Task: estimate the DD-RSH-CAM result for O incorporated on the Te sublattice (O_Te) in rhombohedral Sb₂Te₃ [R3̄m] (on the 6c site with 3 Sb neighbours at a mean 3.00 Å).
Answer: O–Sb nearest-neighbour bond length for charge 0 2.00 Å and distance of the O atom from the lattice site, charge 0 1.14 Å